Simulation summary

formula & symmetry & case & method & remark & result \\
\hline
single Al atom on freestanding pristine monolayer 1H-WSe2 & - & at the energy maximum along the penetration reaction coordinate & r2SCAN+rVV10 & - & distance from the sheet's mid-plane 0.81 Å; Bader charge of Al 2.14 e; Hirshfeld moment of Al 0.08 μB; net spin moment 1 μB; shortest Al-Se distance 2.24 Å; shortest Al-W distance 2.46 Å \\
InEt3 adsorbed on bare Cu(111) & - & adsorbed without dissociation, 0.67/nm² & r2SCAN+rVV10 & this method missed its lab check; at best metastable, as a reacted form is lower in r2SCAN+rVV10 & adsorption energy (negative if bound) -1.53 eV \\
NH2-covered Si-terminated ZrSi2(021) (c < a < b setting) & - & supercell area of 0.92 nm² & r2SCAN+rVV10//rev-vdW-DF2 & not checked against measurements; the surface itself rearranges; at best metastable in rev-vdW-DF2; may be far too high, as forms that rebuild the surface were set aside & mean formation energy per adsorbate (15.3 per nm², against NH3(g) and H2(g)) -0.24 eV \\
a single Pt adatom on bare TiN(100) & - & - & transition-state theory on RPBE with r2SCAN+rVV10's prefactor & the same calculation in r2SCAN+rVV10 missed its lab check on barriers; the program warned about an electronic state; only a scale, as the barrier is under 3 kT & rate per path of hopping in the easiest direction (400 °C) 9.5e+10 s⁻¹ \\
a-HfO2 (6.7 OH/nm²) & - & reaction O-H* + HfCp(NMe2)3 → O-Hf(C5H5)(NMe2)2* + HNMe2 (HfCp(NMe2)3 = (cyclopentadienyl)tris(dimethylamido)hafnium) at a full inhibitor layer of butylamine (bound by BuNH2 + OH* → C4H10N* + H2O; 4.2 per nm²), surface cell area 1.19 nm² & HSE06-D3(BJ)//r2SCAN+rVV10 & not checked against measurements; a spectator ligand has slipped on or left its metal; a surface atom is drawn up, over an unknown barrier; one patch of a glass that a learned potential made & reaction energy (from the separated reactants to the adsorbed products) 2.21 eV \\
zinc-blende AlP & F-43m & Zn on Al's site, charge -1, no free-carrier scattering, 1e20 defects/cm³ & PBEsol (partly with r2SCAN force constants) + T-matrix and Boltzmann transport & the same calculation in r2SCAN missed its lab check on dopants that give free carriers; the defect's scattering is probably a little low & mean phonon-defect scattering rate from the force-constant change alone (1 THz) 0.0067 ns⁻¹; mean phonon-defect scattering rate from the force-constant change alone (1.5 THz) 0.037 ns⁻¹; mean phonon-defect scattering rate from the force-constant change alone (2 THz) 0.16 ns⁻¹; mean phonon-defect scattering rate from the force-constant change alone (3 THz) 4.4 ns⁻¹; mean phonon-defect scattering rate from the force-constant change alone (4 THz) 23 ns⁻¹; mean phonon-defect scattering rate from the force-constant change alone (6 THz) 24 ns⁻¹ \\
RuO adsorbed on Ru(0001) with an N precoverage of 5.9 nm⁻² & - & supercell area of 1.02 nm² & rev-vdW-DF2 & - & net Bader charge on the adsorbate 0.56 e; work function change on adsorption 0.12 eV; highest harmonic wavenumber of the adsorbate 929 cm-1 \\
the reaction CH3CH* → CH2CH* + H* on Si-terminated tetragonal WSi2(112) & - & - & r2SCAN+rVV10//rev-vdW-DF2 & the same calculation in rev-vdW-DF2 missed its lab check; the surface itself rearranges & activation barrier from the adsorbed reactant 1.15 eV \\
Rh(CH3)(PF3)2 adsorbed on Rh(211) & - & - & rev-vdW-DF2 & this method missed its lab check; some starts fell apart, so it may be short-lived & formation energy (against Rh(s), CH4(g), HF(g), PH3(g) and H2(g)) -5.15 eV \\
Mg-doped wurtzite ZnO with Mg on 41.7% of cation sites & - & cell relaxed to zero stress, single Zn28Mg20O48 SQS, all units switched together via the layered hexagonal phase & r2SCAN+rVV10 & - & volume per cation site (at the transition state) 22.63 Å³; c/a ratio (at the transition state) 1.353; calculated band gap (at the transition state) 2.33 eV \\
third transition state for HF-assisted hydrolysis of the Si–N bond in the silicon nitride cluster model Si(NH2)2(OH)-NHSiH3 in aqueous solution & - & 3 further explicit waters, etchant at 1 mol/L, associative path; at this point: 2 H transfers & B3LYP-D4/C-PCM & - & Si-N distance (bond to the leaving group) 1.824 Å; magnitude of the imaginary frequency 916 cm-1 \\
Cu interstitial in a-Y2Si2O7 & - & lowest-energy site per supercell, averaged over supercells & HSE06 on r2SCAN geometries & not checked against measurements; a learned potential made the glass & transition level above valence band (+2/+1) 2.38 eV; transition level above valence band (+1/-1) 4.44 eV \\
gaseous SOF & - & name: fluorooxosulfur & ωB97X-D3(BJ) & - & harmonic wavenumber (mode 1 of 3 in ascending order) 409 cm-1; harmonic wavenumber (mode 2 of 3 in ascending order) 794 cm-1; harmonic wavenumber (mode 3 of 3 in ascending order) 1273 cm-1 \\
(Ca, Ti) co-doped layered hexagonal GaN with 8.33% Ca and 8.33% Ti on the cation sites, layers held flat & - & no applied stress, one SQS realization with cell contents Ga40Ca4Ti4N48 & DFT (PBEsol) & not checked against measurements & lattice constant a 3.386 Å; lattice constant c 4.621 Å \\
reaction RhF(CO)3⁺(g) → RhF(CO)2(g) + CO⁺(g) & - & - & ωB97M-V//ωB97X-D3(BJ) & not checked against measurements & dissociation energy at 0 K 6.50 eV \\
α-cristobalite SiO2(101) surface with a single-silanol density of 4.9 nm⁻² & - & reaction O-H* + Mn(EtCp)2 → O-Mn(EtCp)* + EtCpH (first ligand exchange), 1.63 nm² supercell & HSE06-D3(BJ)//r2SCAN+rVV10 & r2SCAN+rVV10 missed its lab check on barriers; a higher saddle may lie on the way; a spin crossing wasn't calculated & activation barrier (from the adsorbed state) 0.06 eV; reverse barrier (from the adsorbed products) 0.69 eV; overall barrier (largest rise from any state to a later one, desorption included) 1.09 eV \\
one Co atom on free-standing pristine monolayer h-BN, at 2% biaxial tension & - & - & HSE06+rVV10 on r2SCAN+rVV10 geometries & not checked against measurements; assumes that the spin changes freely & barrier to pass through the sheet from where it lands 5.66 eV \\
amorphous indium gallium zinc oxide with an atomic ratio of In:Ga:Zn = 4:1:1 & - & O atom (neighbours Ga at 1.82 Å (which has 4 O), Ga at 1.87 Å (4 O), Zn at 2.05 Å (4 O); 3.23 Å from the defect) at an O vacancy holding one H (charge +1; as H on metal; the missing O was bonded to 1 In and 2 Ga; nearest metals Ga at 1.8 Å, In at 2.3 Å, Ga at 2.7 Å, In at 3.6 Å and In at 3.6 Å) & HSE06 ΔSCF on r2SCAN geometries & not checked against measurements; a learned potential made the glass; without the cell's charged background, about 0.2 eV higher per unit of positive charge & core-level O 1s binding-energy shift (relative to its element's mean in the defect-free film) 0.81 eV \\
freestanding (110)-oriented monoclinic Hf0.5Zr0.5O2 (P21/c) thin film with a thickness of 8 cation layers & - & alternating Hf/Zr layers, coverage of 2 H2O per 38 Å² surface cell on each side & r2SCAN on r2SCAN+rVV10 geometries & not checked against measurements; sensitive to the arrangement of H & magnitude of the difference between its faces' vacuum levels 0.02 eV \\
Ag on W's site in free-standing monolayer 2H-WSe2 & - & - & hybrid DFT (HSE06) & such values missed their lab check & transition level above valence band (-1/-2) 2.28 eV; transition level below conduction band (-1/-2) -0.20 eV; transition level relative to the vacuum level (-1/-2) -3.20 eV \\
alpha-Ga2O3 & R-3c & Ag on Ga's site & DD-RSH-CAM & - & zero phonon line (hole capture at charge -1) 3.04 eV; relaxation energy (hole capture at charge -1) 1.02 eV; mean phonon energy (hole capture at charge -1) 58 meV; lower bound on the Huang Rhys factor (hole capture at charge -1) 17.6; classical barrier to nonradiative capture (hole capture at charge -1) 1.00 eV; emission peak if radiative (hole capture at charge -1) 2.02 eV \\
hydroxylated α-Al2O3(0001), with 15.3 bridging OH per nm² & - & C atom (bonded to 2 O and C) of intact adsorbed CF3COOH, coverage 0.73 per nm² & r2SCAN ΔSCF on r2SCAN+rVV10 geometries & not checked against measurements; partly dissociated, with a bond stretched by over 18% & initial-state part of the C 1s shift (relative to C bonded to 2 O and C in gaseous CF3COOH) -1.51 eV \\
amorphous indium gallium zinc oxide with an atomic ratio of In:Ga:Zn = 2:1:1 & - & In atom (bonded to 5 O at 2.09 to 2.36 Å), quenched sample no. 3, free of defects & LAK on r2SCAN geometries & such values missed their lab check, which had only other elements; a learned potential made the glass & quadrupole coupling C_Q of ¹¹⁵In -148 MHz \\
bare Mo(110) surface & - & surface Mo atom (bonded to 10 Mo, and to O of the adsorbate; 0.1 Å above the adsorbate-free surface's top heavy atom) beside intact adsorbed RuCpEt(CO)2, coverage 0.89 × 10¹⁴ cm⁻² & r2SCAN on r2SCAN+rVV10 geometries & - & Bader charge of Mo (ground state) 0.24 e; Bader charge of Mo (with the core hole, counting its charge) -0.19 e \\